DFT results

Compound & Space group & Case & Functional & d$_{min}$(S–Ga) at the defect [angstrom] & Total spin magnetic moment [μ_B] \\
\hline
β-gallia & C2/m, monoclinic & S$_{O}$, defect charge 0, O site with coordination number 3, local symmetry Cs & r2SCAN & 2.178 & 0 \\